In4GeS3 in I4/mmm, neutral In vacancy (next to 1 Ge and 5 S), 32-atom cell, from the pure elements by PET-OMAD-S (machine-learned potential) => E_f 0.67 eV
PdRuV6 in Pm-3, neutral Pd vacancy defect, supercell size: 32 atoms, reference: pure elements by DFT (LDA) (remark: doubtful: it includes the strain energy of another functional's geometry) => E_f 4.37 eV
ZnZrY in Cmcm, neutral Ar in an interstitial position, supercell size: 36 atoms, reference: pure elements by SOGGA (remark: doubtful: it includes the strain energy of another functional's geometry) => E_f 4.32 eV
In6AlP6As in R3m, neutral P vacancy (site 2 of 6), 42-atom cell, from the pure elements by DFT (r2SCAN) => E_f 2.78 eV
AgRhMg6 in I4/mmm, neutral Ag vacancy defect, supercell size: 72 atoms, reference: pure elements by r²SCAN+D3(BJ) => E_f 0.51 eV
PdPt3Ba2Ge4 in P-4m2, neutral Pt vacancy defect (4-fold site), supercell size: 30 atoms, reference: pure elements by rMS-RPBEl (remark: doubtful: it includes the strain energy of another functional's geometry) => E_f 1.52 eV
AgMo5 in C2/m, neutral Ag antisite on the Mo site (site 3 of 3), silver-rich, 36 atoms/cell by PET-OMat-S (machine-learned potential) => E_f 1.41 eV
In5ZnRh2 in P4_2/m, neutral In vacancy defect (2-fold site), supercell size: 32 atoms, reference: pure elements by DFT-PBEsol => E_f 1.54 eV